First-principles data

O vacancy with 2 N in place of 2 O beside it near the interface of orthorhombic HfO2(100) on amorphous SiO2, 0.3 Å into the orthorhombic HfO2 from interface 1 by r2SCAN (remark: one site in one model; shallow levels aren't counted; the defect moves or rebonds away from this site; includes a wider rearrangement of the stack) => lowest-energy charge state with the Fermi level at the valence-band maximum of orthorhombic HfO₂ 3 e, stable charge state with the Fermi level at the CBM of orthorhombic HfO₂ -2 e
amorphous ZrO₂ layer between (001)-oriented TiN electrodes with an additional 5.2 oxygen atoms per square nanometre, O atom (bonded to 3 Zr at 2.14 to 2.18 Å; 2.4 Å from the defect's centre; 3.9 Å into the amorphous ZrO2 from the electrode's outer plane) at an O vacancy (1.9 Å into the amorphous ZrO2 from the electrode's outer plane) in a stack by PBEsol ΔSCF on r2SCAN geometries (remark: atoms' shifts narrowly missed their lab check; one small model of the interface; a lower structure may be missing; the shift's zero is unsure by a few tenths of an eV) => O 1s core-level shift relative to the mean binding energy 3 to 5.5 Å from the metal in defect-free amorphous ZrO₂ 0.00 eV, initial-state contribution to the O 1s core-level shift relative to the average line 3 to 5.5 Å from the metal in defect-free amorphous ZrO₂ 0.12 eV, final-state relaxation contribution to the O 1s BE shift relative to the average for atoms 3 to 5.5 Å from the metal in pristine amorphous ZrO₂ -0.12 eV
wurtzite aluminum nitride in P6₃mc, complex formed by the N self-interstitial and a H interstitial (Nᵢ–Hᵢ), charge +1, C1 symmetry, local vibrational mode: the highest of 4, mainly a stretch of N-H by RPBE at r2SCAN's lattice => harmonic vibrational wavenumber 3075 cm-1
H/Si(110) (H-capped everywhere but the reacting site), band of the antisymmetric deformation of CH3 bonded to Ge (2 modes per cell) at the reacting site before the step CH3* + H* → CH4(g) (at two bonded surface atoms (Ge-CH3 and Ge-H)), 1.3 nm² cell by PBEsol (remark: not checked against measurements; rough, from few k-points) => I_IR per cell (in-plane, x + y) 9.2 km/mol